Computed values

Crystal; Symmetry; Case; experiment; Theory; Result
cubic CaZrO₃; Pm-3m; -; CaZrO3 (Pnma): Young's modulus = 180 GPa (ceramic); DFT-PBEsol; "Voigt–Reuss–Hill shear modulus 87.42 GPa; E_VRH 223.2 GPa; elastic modulus C11 353.9 GPa; elastic modulus C12 72.88 GPa; elastic modulus C44 63.01 GPa"
hexagonal MnVC₂; P-6m2; -; -; MACE-MPA-0 (machine-learned potential); "Voigt–Reuss–Hill shear modulus 96.42 GPa; E_VRH 259.9 GPa; elastic modulus C11 406.6 GPa; elastic modulus C12 209.8 GPa; elastic modulus C13 202.6 GPa; elastic modulus C33 537.8 GPa"
cubic MgPd; Pm-3m; using the MgAu cell parameters; -; PET-MAD-S 1.6 (machine-learned potential); "Voigt–Reuss–Hill shear modulus 20.74 GPa; E_VRH 55.27 GPa; elastic modulus C11 64.96 GPa; elastic modulus C12 50.02 GPa; elastic modulus C44 39.86 GPa; Poisson's ratio (Hill) 0.333"
cubic W₃Al; Pm-3n; using the V₃Al cell parameters; -; PET-OMAD-S (machine-learned potential); "Voigt–Reuss–Hill shear modulus 199.9 GPa; E_VRH 519.0 GPa; elastic modulus C11 804.0 GPa; elastic modulus C12 241.6 GPa; elastic modulus C44 158.6 GPa; Poisson's ratio (Hill) 0.298"